Computed values

DFT (PBEsol) predicts that the neutral point defect Li_{Nb} in Li₅NbO₅ (space group C2/c, #15) (44-atom cell) has a calculated maximum gap around the Fermi energy of 3.068 eV and a calculated E_LUMO − E_HOMO of 0.064 eV.
hybrid DFT (HSE06) gives Sb substituting for As in Ga4N3As (space group Pm) (1 in 4) a calculated maximum gap around the Fermi energy of 0.434 eV and a calculated E_LUMO − E_HOMO of 0.000 eV.
hybrid DFT (HSE06) predicts that Zn₆STe₅ (space group Pm, #6) has a calculated maximum gap around the Fermi energy of 1.750 eV and a calculated E_LUMO − E_HOMO of 1.750 eV.
PBEsol0 gives Li₂SrSe₂ (space group P3̄m1, #164) a calculated maximum gap around the Fermi energy of 4.434 eV and a calculated E_LUMO − E_HOMO of 4.434 eV.
DFT (PBEsol) predicts that the point defect Rh_{Al} (4-fold site) in brownmillerite-type dicalcium aluminate (1 in 8) has a calculated maximum gap around the Fermi energy of 1.636 eV and a calculated E_LUMO − E_HOMO of 0.115 eV.
DD-RSH-CAM predicts that the point defect I_{Cl} in SrHOCl (space group P6₃mc, #186) (1 in 8) has a calculated maximum gap around the Fermi energy of 7.739 eV and a calculated E_LUMO − E_HOMO of 7.739 eV.
TASK predicts that the neutral point defect Ga_{B} in InGaB₂N₄ (space group I4̄2m, #121) (72-atom cell) has a calculated maximum gap around the Fermi energy of 2.858 eV and a calculated E_LUMO − E_HOMO of 2.858 eV.
vdW-DF-C09 predicts that S substituting for O (next to 1 Bi) in KBa2BiO5 (space group Immm) (1 in 20) has a calculated maximum gap around the Fermi energy of 1.349 eV and a calculated E_LUMO − E_HOMO of 1.349 eV.
DFT (PBEsol) gives the neutral point defect V_{Sb} in Cs₃Rb₂CuSb₂ (space group R3̄m, #166) (32-atom cell) (remark: doubtful: the moment doesn't fit the electron count, so bands are partly filled on this k-mesh) a calculated maximum gap around the Fermi energy of 0.566 eV and a calculated E_LUMO − E_HOMO of 0.000 eV.
r²SCAN+D3(BJ)-ATM gives the point defect Se_{I} (next to 1 Li and 2 Sc) in LiScI₄ (space group C2/m, #12) (1 in 24) a calculated maximum gap around the Fermi energy of 1.737 eV and a calculated E_LUMO − E_HOMO of 0.000 eV.
hybrid DFT (HSE06) gives the point defect Ir_{Ru} in RuTlF₆ (space group R3̄, #148) (1 in 4) (remark: doubtful) a calculated maximum gap around the Fermi energy of 1.792 eV.
hybrid DFT (HSE06) predicts that the point defect Pb_{Al} in GaAl₂BP₄ (space group Amm2, #38) (1 in 8) has a calculated maximum gap around the Fermi energy of 0.939 eV and a calculated E_LUMO − E_HOMO of 0.000 eV.
GLLB-SC predicts that the neutral point defect Oᵢ in KNaTiF₆ (space group P312, #149) (27-atom cell) has a calculated maximum gap around the Fermi energy of 5.775 eV and a calculated E_LUMO − E_HOMO of 5.775 eV.
HSE12s gives the point defect Ge_{Si} in Cu₂HgSiS₃Te (space group Cm, #8) (1 in 4) a calculated maximum gap around the Fermi energy of 1.297 eV and a calculated E_LUMO − E_HOMO of 1.297 eV.
TASK gives S substituting for O (2-fold site) in In6TeO12 (space group R-3) (4.17% S) a calculated maximum gap around the Fermi energy of 2.164 eV and a calculated E_LUMO − E_HOMO of 2.164 eV.
hybrid DFT (HSE06) predicts that the point defect Ga_{Ti} in tetragonal zinc orthotitanate (1 in 4) (remark: doubtful: the run may have ended in a false, metastable or unconverged electronic or spin state) has a calculated maximum gap around the Fermi energy of 3.217 eV and a calculated E_LUMO − E_HOMO of 0.000 eV. When undoped Zn2TiO4 (cubic inverse spinel, Fd-3m) is measured, the optical gap is 3.44 eV (direct Tauc plot, phase assigned within multiphase powder, diffuse reflectance Tauc plot).